DFT results

Formula	Symmetry	System	Method	Remark	Result
(601̄)-oriented HfAg₂Te₃ surface	C2/m	-	r2SCAN+rVV10	-	surface energy γ 0.39 J/m²
ordered In₀.₅Ga₀.₅N	I4̄2d	As_Ga center	a hydrogen-like model (on r2SCAN's band mass)	a hydrogen-like estimate	donor level below the CBM (HSE06) 0.01 eV; deepest defect level from the nearest band edge (HSE06) 0.04 eV